| Formula | Space group | Theory | Result |
|---|---|---|---|
| Ge4Sb2Te5Se | #6 | r²SCAN+rVV10 | average distance from Se to its 2 nearest neighbors 2.555 Å; average distance from Te to its 2 nearest neighbors 2.746 Å |
| Ga2Al2Te3Se3 | P1 | DFT-HSE06 | average distance from Se to its 2 nearest neighbors 2.459 Å |
| W4Te3Se9 | #1 | r²SCAN+rVV10 | average distance from Se to its 2 nearest neighbors 2.593 Å |
| Rb2Al2Se3S | P1 | DFT-HSE06 | average distance from Se to its 2 nearest neighbors 2.391 Å |
| P4SeS5 | #1 | HSE06+D3 | average distance from Se to its 2 nearest neighbors 2.273 Å |